Computed values

According to GGA-PBE, the neutral V_In defect in AlInAsSb (#25) (supercell size: 32 atoms, reference: pure elements) (remark: doubtful) has a formation enthalpy of 2.09 eV.
According to GGA-PBEsol, the neutral V_Ga defect in intermetallic GaAl (#12) (supercell of 36 atoms, under aluminum-rich conditions) (remark: doubtful) has a formation enthalpy of 0.38 eV.